Within B3LYP-D4/C-PCM with 12 explicit outer waters, aqueous [Sr(NH3)(H2O)8]²⁺ (tricapped trigonal prismatic, singlet) is found to have a ⟨r(Sr–NH₃)⟩ of 2.724 Å, a mean Sr–O(water) bond distance of 2.740 Å, a number of H-bonds donated by the solute to the outer waters of 14 and a number of hydrogen bonds accepted from outer-sphere water molecules of 5.